Computed values

According to rev-vdW-DF2, the (110) surface of Si2CGe (I-42d) (8.8 Å film) (remark: doubtful: it includes the strain energy of another functional's geometry) has a surface energy per unit area of 1.7 J m-2.
At the DFT (LDA) level, a (010)-oriented CrVP₂ surface (Imm2, orthorhombic) (9.4 Å film) (remark: doubtful) shows a surface energy per unit area of 3.1 J m-2.
According to DFT-PBEsol, the (010) facet of nickel germanide (NiGe) (Pmmn, orthorhombic) (8.4 Å film) (remark: doubtful: it includes the strain energy of another functional's geometry) has a surface energy per unit area of 1.5 J m-2.
According to PET-OMAD-S (machine-learned potential), the (11-20) surface of CdSnP2 (R3m) (4.2 Å film) has a surface energy per unit area of 0.5 J m-2.
At the DFT-PBE level, a (10-10)-oriented hexagonal cadmium telluride surface (16.2 Å film) shows a surface energy per unit area of 0.2 J m-2.
At the PET-OMat-S (machine-learned potential) level, a (010)-oriented ordered Ta₀.₅Nb₀.₅Al₃ surface (C2/m, monoclinic) (7.7 Å film) shows a surface energy per unit area of 1.9 J m-2.
According to DFT-PBEsol, a (001)-oriented Ti₄VN₅ surface (Immm, orthorhombic) (14.8 Å film) has a surface energy per unit area of 3.0 J m-2.
According to DFT-PBE, a (11-20)-oriented ordered Mg₀.₅Zn₀.₅O surface (P3m1, trigonal) (8.2 Å film) has a surface energy per unit area of 1.1 J m-2.
According to DFT-PBEsol, a (010)-oriented FeB-type lanthanum monosilicide surface (5.9 Å film) has a surface energy per unit area of 1.1 J m-2.
At the DFT-PBE level, the (110) surface of BaFe2S3 (Cmcm) (13.6 Å film) (remark: doubtful) shows a surface energy per unit area of 0.3 J m-2.
According to DFT-r2SCAN, the (11-20) surface of Li2BiNbO6 (R-3) (7.9 Å film) has a surface energy per unit area of 1.2 J m-2.
At the DFT-PBE level, a (110)-oriented Li₄BaN₂ surface (I4₁/amd, tetragonal) (4.1 Å film) (remark: doubtful: it includes the strain energy of another functional's geometry) shows a surface energy per unit area of 1.2 J m-2.